Computed values

formula & symmetry & system & functional & work function [eV] \\
\hline
MoW$_6$ & R$\bar{3}$ & (21$\bar{3}$1)-oriented surface & r2SCAN & 4.79 \\
Zr2Be3Si & Fmmm & (111) surface & r2SCAN & 4.21 \\
Zr2Si & I4/mcm & (112) surface & PBEsol & 3.44 \\
cubic FeGe & - & (201)-oriented surface & r2SCAN & 4.68 \\
AlGa$_2$Fe$_6$ & C2/m & (11$\bar{2}$)-oriented surface & r2SCAN & 4.57 \\
Ir$_3$MoTi$_4$ & I4/mmm & (100)-oriented surface & r2SCAN & 4.59 \\
ZnCaSi & P6$_3$/mmc & (10$\bar{1}$3)-oriented surface & r2SCAN & 3.23 \\
Zr5Sn3C & P63/mcm & (11-20) surface & r2SCAN & 4.42 \\
Heusler SnMnPd$_2$ & - & (331)-oriented surface & r2SCAN & 4.26 \\
TlHo$_3$ & Pm$\bar{3}$m & (111)-oriented surface & r2SCAN & 3.57 \\
Ca2Pt7InP3 & I-4m2 & (114) surface & r2SCAN & 4.49 \\
ZnRu$_5$V$_4$ & R$\bar{3}$m & (11$\bar{2}$0)-oriented surface & r2SCAN & 4.71 \\
Al$_2$GaPd$_5$ & I4/mmm & (116)-oriented surface & r2SCAN & 4.71 \\
Sc2Ta3Ge4 & Pnma & (100) surface & r2SCAN & 3.55 \\
Mn3Al5 & I4/mmm & (116) surface & r2SCAN & 4.44 \\
Nb$_5$Si$_3$ & I4/mcm & (112)-oriented surface & r2SCAN & 3.70 \\
AlFe$_3$Mn$_4$ & Immm & (010)-oriented surface & r2SCAN & 4.54 \\
Hf$_3$CaN$_4$ & P6$_3$/mmc & (10$\bar{1}$2)-oriented surface & PBEsol & 3.15 \\
LaNi2Rh3 & P6/mmm & (30-31) surface, no spin & r2SCAN & 3.99 \\
Sc2In2S & R-3m & (10-17) surface & r2SCAN & 3.71 \\
Zr$_2$Ge & I4/mcm & (332)-oriented surface & LDA & 4.17 \\
CuPS & Pnma & (100) surface & r2SCAN & 4.39 \\
half-Heusler YNiBi & F-43m & (100) surface, no spin & r2SCAN+rVV10 & 3.44 \\
Rh$_2$ScSi & Cmcm & (112)-oriented surface & r2SCAN & 4.23 \\
IrLa$_3$Ge$_2$ & Pnma & (101)-oriented surface & r2SCAN & 2.53 \\
Pd$_7$ScSi$_2$ & I4/mmm & (112)-oriented surface & r2SCAN & 4.44 \\
Ti2AlO & P63/mmc & (10-10) surface & r2SCAN & 3.64 \\
Nb$_4$HfC$_4$ & I4/m & (001)-oriented surface & r2SCAN & 3.65 \\
Hg$_3$Dy & P6$_3$/mmc & (0001)-oriented surface & r2SCAN & 3.88 \\
Ti$_9$O$_2$N$_4$ & P$\bar{3}$c1 & (01$\bar{1}$4)-oriented surface & r2SCAN & 3.04 \\
Ga$_3$Pd$_2$La & P6/mmm & (11$\bar{2}$1)-oriented surface & r2SCAN & 3.84 \\
Mo2Zn9Ga3 & P-3m1 & (11-20) surface & r2SCAN & 4.35 \\